formula & symmetry & case & theory & remark & γ$_{surf}$ [J m-2] \\
\hline
In$_2$Au$_{15}$Cu$_2$Nb & C2/m, No. 12 & (21-1) face & r2SCAN meta-GGA & - & 0.97 \\
BiLi$_2$AsS$_4$ & P2$_1$, No. 4 & (011) face & r²SCAN+D4 & - & 0.40 \\
AlCoAcLaO$_6$ & P4$_2$/mmc, No. 131 & (102) face, NM calculation & r2SCAN meta-GGA & may be polar & 2.73 \\
GaIr$_2$ & Pm, No. 6 & (11-4) face & r2SCAN meta-GGA & - & 1.83 \\
Fe$_5$Ti$_3$Ge$_2$ & R-3m, No. 166 & (01-15) face, NM calculation & r2SCAN meta-GGA & may be polar & 3.26 \\
Ca$_{23}$HgSb$_8$B$_8$O$_{24}$ & P-6m2, No. 187 & (10-12) face & r2SCAN meta-GGA & may be polar & 0.99 \\
LiPt5Cu3 & P-31m & (2-1-11) surface & r2SCAN meta-GGA & - & 1.77 \\
Sc$_2$Cu$_4$Dy$_2$K$_2$S$_9$ & C2/m, No. 12 & (001) face, different surface termination & r2SCAN meta-GGA & - & 0.56 \\
LaCaSb$_2$ & R-3m, No. 166 & (11-26) face & r2SCAN meta-GGA & - & 0.52 \\
PdMgSr & Pnma, No. 62 & (112) face & r2SCAN meta-GGA & - & 0.72 \\
Zn$_2$CuNi$_{12}$V & P4/mmm, No. 123 & (100) face & r2SCAN meta-GGA & - & 2.23 \\
Cd$_{14}$PbTe$_{16}$ & P-42m, No. 111 & (001) face & r²SCAN+rVV10 & - & 0.30 \\
zinc-blende CdTe & F-43m & (100) surface & r²SCAN+rVV10 & - & 0.44 \\
RhSi & P6$_3$/mmc, No. 194 & (10-10) face & r2SCAN meta-GGA & perhaps lowered by a distortion & 1.43 \\
AlZn$_2$Cu$_3$Pt$_8$Ni$_2$ & P4/mmm, No. 123 & (100) face & r2SCAN meta-GGA & - & 2.04 \\
Lu3C2 & C2/m & (10-1) surface & r2SCAN meta-GGA & - & 1.32 \\
GaZn$_2$AgTe$_4$ & I-42m, No. 121 & (101) face & r2SCAN meta-GGA & - & 0.38 \\
Ba2Au2Ge & Cmcm & (010) surface & r2SCAN meta-GGA & - & 0.28 \\
IrAl$_3$Te$_6$ & P-31c, No. 163 & (10-10) face & r²SCAN+rVV10 & may be polar & 0.35 \\
WHf$_2$C$_3$ & C2/m, No. 12 & (131) face & r2SCAN meta-GGA & - & 1.61 \\
Cs$_3$SbO & P-4m2, No. 115 & (110) face & r²SCAN+rVV10 & perhaps lowered by a distortion & 0.32 \\
AlZn$_2$Cu & Pmm2, No. 25 & (100) face & r2SCAN meta-GGA & - & 0.85 \\
GeS$_2$ & Ibam, No. 72 & (310) face & r²SCAN+rVV10 & - & 0.13 \\
ThCeO$_4$ & P-3m1, No. 164 & (10-14) face & r2SCAN meta-GGA & - & 0.93 \\
Al$_4$Zn$_2$Cu$_3$Pd$_3$ & P-3m1, No. 164 & (01-13) face & r2SCAN meta-GGA & - & 1.40 \\
AgBO2 & Cc & (010) surface & r2SCAN meta-GGA & - & 0.59 \\
Ga$_2$Cu$_2$Li$_4$Cs$_4$Se$_5$S$_3$ & C2, No. 5 & (10-1) face & r2SCAN meta-GGA & - & 0.43 \\
Be$_{15}$Co$_8$Ta$_6$ & Fm-3m, No. 225 & (331) face, NM calculation & r2SCAN meta-GGA & - & 3.04 \\
As$_2$P$_2$S$_7$ & P2$_1$/c, No. 14 & (100) face & r²SCAN+rVV10 & - & 0.14 \\
half-Heusler CoHfSb & - & (210) face, NM calculation & r²SCAN+rVV10 & may be polar & 2.41 \\
BaCsSiTe$_3$ & C2/m, No. 12 & (110) face & r2SCAN meta-GGA & - & 0.25 \\
MgAg6Al2 & Immm & (310) surface & r2SCAN meta-GGA & - & 0.90 \\